DFT results

an O vacancy with added N near the interface of amorphous SiO2 on amorphous InGaZnO4 (model 2), 1.7 Å into the amorphous SiO2 from interface 1
functional: HSE06
remark: one site in one model; one charge is only metastable; includes a wider rearrangement of the stack; this method missed its lab check
transition level above valence band of amorphous InGaZnO4 (+3/+2): -0.44 eV

an O vacancy near the interface of amorphous Al2O3 on amorphous InGaZnO4, 2.0 Å into the amorphous Al2O3 from interface 2, at a site bonded to 2 Al
functional: r2SCAN
remark: one site in one model; one charge is only metastable; the same calculation in HSE06 missed its lab check
transition level above valence band of amorphous InGaZnO4 (+1/0): 2.06 eV